First-principles data

Crystal	Space group	System	Theory	Computed energy gap [eV]
monoclinic C2I4O2Pt2	C2/c, No. 15	under biaxial strain of -1.6% in the (010) plane	sX-LDA	2.11